When antisite disorder in NiSi (Pnma) (long-range order parameter 0.75, where 1 is ordered and 0 random) is calculated with DFT (PBEsol) (remark: the lattice partly rebuilt itself on relaxing; a cell changed shape, which a film might not allow; not fully relaxed), the shortest distance from Ni to the nearest Ni is 2.33 Å, the shortest distance from Ni to the nearest Si is 2.14 Å and the shortest distance from Si to the nearest Si is 2.32 Å.

When the gas-phase dissociative electron attachment e⁻ + GeI2 → GeI + I⁻ is calculated with CCSD(T)//ωB97X-D3(BJ) (remark: not checked against measurements), the thermochemical threshold energy at 0 K is -0.35 eV.

When interstitial O in wurtzite GaN (P63mc) (net spin 1 μB at charge -1 and 0 μB at charge -2, in a metastable form at charge -1) is calculated with HSE06 hybrid DFT (remark: one charge is never the lowest (negative U); the carrier changes its orbital on the way; from an extrapolated curve; such barriers missed their lab check, and real ones can be far lower), the classical capture barrier from the configuration-coordinate curves (hole capture at charge -2) is 0.36 eV.

We ran HSE06 hybrid DFT on Al_B defect in a freestanding h-BN monolayer (remark: depends on the cell's size; not checked against measurements) and found that its formation energy when neutral (from fcc Al and α-B) is 2.73 eV.

When 3C-SiC (F-43m) with Bi on 1.56% of the C sites (7.6×10²⁰ cm⁻³) (periodic array of neutral dopants, at the undoped r2SCAN lattice, no spin-orbit coupling) is calculated with HSE06 on r2SCAN geometries (remark: this method missed its lab check), the optical effective mass (undoped host with as many electrons in rigid bands) is 0.335 m_e and the unscreened plasma energy (undoped host with as many electrons in rigid bands) is 1.76 eV.

When a Zn atom (bonded to 4 O at 1.93 to 2.01 Å) in amorphous In-Ga-Zn-O (In:Ga:Zn = 5:1:3) (non-defective cell, melt-quench realization 4) is calculated with r2SCAN with semicore states (remark: such values missed their lab check; a learned potential made the glass; the sign means little, as η is near 1), the quadrupole coupling C_Q of ⁶⁷Zn is 13.7 MHz.

We ran optB88-vdW//rev-vdW-DF2 on the reaction Rh(acac)(cod)* → Rh(cyclo[CH2CH2CHCHCH2CHCHCH])(acac)* + H* on Rh(211) (acac: acetylacetonate, cod: 1,5-cyclooctadiene) (remark: this method puts whole depositions too far uphill) and found that its reaction energy (each species adsorbed separately) is -1.24 eV.

We ran ωB97M-V/C-PCM//B3LYP-D4 on the aqueous oxidation of the Si-As bond of Si(OH)3-AsH2 (a cluster model of arsenic-doped silicon) by peracetic acid (multistep oxidation in 1 M etchant with 3 extra explicit solvent waters) (remark: this method missed its lab check) and found that its Gibbs energy of the product complex relative to the separated reactants (25 °C) is -381.0 kJ/mol.

We ran harmonic transition-state theory on optB88-vdW//rev-vdW-DF2 on the reaction Ir(C2H4)2(Cp)* → Ir(C2H4)(Cp)* + C2H4* on Ir(111) (remark: the same calculation in rev-vdW-DF2 missed its lab check on barriers; only an estimate, as no saddle converged) and found that its log10 of the forward rate constant in s⁻¹ (200 °C) is 3.5, its log10 of the forward rate constant in s⁻¹ (300 °C) is 5.6, its log10 of the forward rate constant in s⁻¹ (400 °C) is 7.1, its log10 of the backward rate constant in s⁻¹ (300 °C, per site at unit coverages) is -15.7 and its log10 of the reaction probability per collision from the gas (300 °C) is -3.3.

We ran r2SCAN-D4//ωB97X-D3(BJ) on the product complex of the gas-phase reaction RuCp2 + SiH(NH2)3 → RuHCp + Si(NH2)3(cyclo[CHCHCHCHCH]) (singlet; second reactant: a molecular model of a hydride on nitride; surface modeled: silicon nitride) (remark: not checked against measurements) and found that its enthalpy at 298 K relative to the separated reactants is 65.7 kJ/mol.

We ran unimolecular rate theory on ωB97M-V//PBE0-D3(BJ) on gaseous cyclo[CH(CH(CH3)2)CH2CH2CH(CH3)CH2CH2] (10 Pa diluted in 100 Pa N2) (remark: this method missed its lab check on main-group rates; faster routes may be missing) and found that its log10 of an upper bound on the total one-step unimolecular decomposition rate in s⁻¹ (100 °C) is -27.1, its log10 of an upper bound on the total one-step unimolecular decomposition rate in s⁻¹ (200 °C) is -16.8, its log10 of an upper bound on the total one-step unimolecular decomposition rate in s⁻¹ (300 °C) is -10.1, its log10 of an upper bound on the total one-step unimolecular decomposition rate in s⁻¹ (400 °C) is -5.4 and its temperature at which an upper bound on the total one-step unimolecular decomposition rate reaches 0.01 s⁻¹ is 500 °C.

We ran HSE06 on r2SCAN geometries on an O atom (bonded to 2 Ga and 1 Zn; 3.18 Å from the defect) at an O vacancy holding one H (charge -1; as H on metal; the missing O was bonded to 1 In, 1 Ga and 1 Zn; nearest metals Ga at 1.4 Å, In at 1.7 Å, Zn at 2.2 Å, Zn at 3.3 Å and In at 3.5 Å) in InGaZnO4 with an amorphous structure (remark: such values missed their lab check; a learned potential made the glass; metals trap two of the electrons, and in HSE06 such forms are almost never as stable as charge +1) and found that its quadrupole coupling C_Q of ¹⁷O is 4.08 MHz.

When the reaction cyclo[C(CH(CH3)2)CHCHC(CH3)(O)CHCH]* → cymene* + O* on Ru(10-15) (cymene: p-cymene) is calculated with harmonic transition-state theory on RPBE//rev-vdW-DF2, the log10 of the forward rate constant in s⁻¹ (200 °C) is 10.4, the log10 of the forward rate constant in s⁻¹ (300 °C) is 10.8, the log10 of the forward rate constant in s⁻¹ (400 °C) is 11.1 and the log10 of the backward rate constant in s⁻¹ (300 °C, per site at unit coverages) is -3.5.

We ran r2SCAN+rVV10//rev-vdW-DF2 on the reaction CH3CHCH2(a) → CH3CCH2(a) + H(a) on Al-terminated γ-TiAl(110) (remark: not checked against measurements; the slab's lower magnetic state isn't used) and found that its reaction energy (each species adsorbed separately) is -0.50 eV.

When a Si dangling bond (backed by three Si) near the interface of SiO2 on Si0.75Ge0.25(001) strained to Si (0.8 Å into the Si0.75Ge0.25 from interface 2, total charge +1, reaction: Si-H + H on an anion → bare Si + H2) is calculated with r2SCAN meta-GGA (remark: one path at one site in one model; the H2 is bound to the site; the reactants have a lower arrangement; the same calculation in HSE06 missed its lab check), the forward barrier is 0.17 eV and the reaction energy (final less initial state) is -0.06 eV.

We ran r2SCAN+rVV10 on Ga-substituted Pbca HfO2 (antipolar orthorhombic), Ga/(all cations) = 18.8%, compensating O vacancy site fraction = 4.69% (zero pressure, one Hf26Ga6O61 SQS) and found that its mean Bader charge of Ga is 1.99 e, its mean Bader charge of Hf is 2.72 e and its mean Bader charge of O is -1.36 e.

When an isolated neutral Sb–W atom pair (for the lowest-energy unrestricted determinant found) is calculated with scalar-relativistic r2SCAN, the net number of unpaired spins (1.8 Å apart) is 3 and the net number of unpaired spins (2 Å apart) is 3.

We ran r2SCAN meta-GGA on the H interstitial near the interface between HfO2/SiO2 and Si0.5Ge0.5(001) strained to Si (0.3 Å into the Si0.5Ge0.5 from interface 1, the upper (001) face of Si0.5Ge0.5 against SiO2, bonded to 1 Ge + 1 Si at charge +1, bonded to 1 Si at charge -1, Fermi level at the VBM of Si0.5Ge0.5, against H2 molecules) (remark: one site in one model; not checked against measurements) and found that its formation energy (charge +1) is 1.08 eV and its formation energy (charge -1) is 1.28 eV.

We ran r2SCAN+rVV10 on C2H4/a-SiO2 with 4.1 surface OH groups per nm² (coverage 0.69 per nm², reacted: 1 of its C on 1 Si, 1 of its C on 1 O, inserted into a surface bond, and in the surface 1 Si-O bond opened) (remark: this method missed its lab check; one small patch, and a learned potential made the glass; the surface is metastable, as it has a lower form; other products may be lower) and found that its reactive adsorption energy from the gas (negative if exothermic) is -0.50 eV.

We ran r2SCAN+rVV10 on the reaction Mn* + 2 Cl* + CO(g) → Mn vacancy + MnCl2(CO)(g) at a top Mn atom (originally bonded to 5 Cl) on (10-14) MnCl2 surface (A = 1.58 nm² per surface cell) (remark: not checked against measurements) and found that its overall reaction energy per atom removed is 2.42 eV.

We ran PBEsol ΔSCF on r2SCAN+rVV10 geometries on a surface Ti atom (bonded to 5 N, and to O of the adsorbate; 0.1 Å below the adsorbate-free surface's top heavy atom) beside intact adsorbed HCOOH on bare TiN(100) (coverage 0.86 per nm²) (remark: its lab check passed, but had no case like this; its calibration, in a metal, may not carry over; at best metastable, as a reacted form is lower) and found that its core-level Ti 2p3/2 binding energy (from the Fermi level, calibrated to one measured line) is 454.91 eV.

We ran HSE06 on r2SCAN+rVV10 geometries on an unsupported (001) nanosheet comprising 4 cationic layers of orthorhombic Pca21-HfO2 (polar along c, added OH⁻/H⁺ ion pairs at 1 per 26 Å² cell, anion on the positive face and cation on the negative) (remark: not checked against measurements; sensitive to the arrangement of H; the k-mesh can miss a band edge) and found that its ionisation energy (polarization's positive face) is 7.12 eV, its ionisation energy (polarization's negative face) is 7.13 eV, its electron affinity (polarization's positive face) is 2.13 eV, its electron affinity (polarization's negative face) is 2.14 eV and its calculated band gap (counting any surface states) is 4.99 eV.

We ran rev-vdW-DF2 on (Re_WV_Se) pair in suspended monolayer 2H-WSe2 (remark: a lower bound, as the guest's own compounds aren't counted; not checked against measurements) and found that its formation energy when neutral (W-rich, with Re from hcp Re) is 2.82 eV and its formation energy when neutral (Se-rich, with Re from hcp Re) is 2.08 eV.

We ran harmonic transition-state theory on optB88-vdW//rev-vdW-DF2 on the bond scission of adsorbed CH3C(CH)NC that gives CH3C(C)NC* and H* on nickel (111) (remark: the same calculation in rev-vdW-DF2 missed its lab check on barriers) and found that its log10 of the forward rate constant in s⁻¹ (200 °C) is 9.6, its log10 of the forward rate constant in s⁻¹ (300 °C) is 10.2, its log10 of the forward rate constant in s⁻¹ (400 °C) is 10.6 and its log10 of the backward rate constant in s⁻¹ (300 °C, per site at unit coverages) is 7.8.

When an O atom (bonded to 1 In and 3 Zn; 3.52 Å from the defect) at an O vacancy holding one H (charge -1; as H on metal; the missing O was bonded to 1 In and 3 Zn; nearest metals Zn at 1.5 Å, Zn at 2.0 Å, Zn at 2.1 Å, In at 2.1 Å and In at 3.5 Å) in amorphous In-Zn oxide (In:Zn = 1:3) is calculated with LAK on r2SCAN geometries (remark: such values missed their lab check; a learned potential made the glass; it may ionize in a larger cell; metals trap two of the electrons, and in HSE06 such forms are almost never as stable as charge +1), the quadrupole coupling C_Q of ¹⁷O is -1.16 MHz.

When dissociative electron capture by gaseous MnS2 to give MnS + S⁻ is calculated with r2SCAN-D4//ωB97X-D3(BJ) (remark: not checked against measurements), the thermochemical threshold energy at 0 K is 0.98 eV.

We ran one-shot HSE06 on r2SCAN+rVV10 orbitals and geometries on an unsupported (010) nanosheet comprising 3 cationic layers of orthorhombic Pca21-Hf0.5Zr0.5O2 (polar c axis, layer-by-layer Hf/Zr ordering, no adsorbates) (remark: not checked against measurements; it may have no barrier to the lower form; only metastable; the k-mesh can miss a band edge) and found that its ionisation energy (face with the higher vacuum level) is 8.09 eV, its ionisation energy (face with the lower vacuum level) is 7.95 eV, its electron affinity (face with the higher vacuum level) is 3.26 eV, its electron affinity (face with the lower vacuum level) is 3.11 eV and its calculated band gap (counting any surface states) is 4.83 eV.

We ran r2SCAN-D4//ωB97X-D3(BJ) on dissociative electron capture by gaseous ZnClBr to give ZnBr + Cl⁻ (remark: not checked against measurements) and found that its thermochemical threshold energy at 0 K is 0.76 eV.

We ran HSE06-D3(BJ)//r2SCAN+rVV10 on the reaction SiH4(g) → SiH3* + H* (dissociative adsorption) at two neighbouring top atoms (bare C and bare C) on otherwise H-covered 4H-SiC(000-1) (lateral cell area of 0.98 nm²) (remark: r2SCAN+rVV10 missed its lab check on barriers; a spin crossing wasn't calculated; its electronic state is in doubt) and found that its activation barrier (from the adsorbed state) is 0.26 eV, its transition-state energy (relative to the separated reactants) is -0.12 eV, its reverse barrier is 4.58 eV and its overall barrier (largest rise from any state to a later one) is 0.26 eV.

When an isolated pair of neutral H and Fe atoms (lowest electronic state found, the interaction energy over the bare nuclei's repulsion) is calculated with scalar-relativistic r2SCAN (remark: not checked against measurements), the screening function (1.2 Å apart) is -0.00351 and the screening function (1.3 Å apart) is -0.00637.

When MoCl3 adsorbed on Mo(111) is calculated with r2SCAN+rVV10//rev-vdW-DF2 (remark: the same calculation in rev-vdW-DF2 missed its lab check on binding energies; some starts fell apart, so it may be short-lived), the harmonic free energy of adsorption at 10 Pa (200 °C) is -5.84 eV, the harmonic free energy of adsorption at 10 Pa (300 °C) is -5.55 eV and the harmonic free energy of adsorption at 10 Pa (400 °C) is -5.26 eV.

When the reaction SiHF* → SiH* + F* on Si-terminated IrSi(011) (axes b < a < c) is calculated with rev-vdW-DF2 (remark: not checked against measurements), the reaction energy (each species adsorbed separately) is 0.02 eV.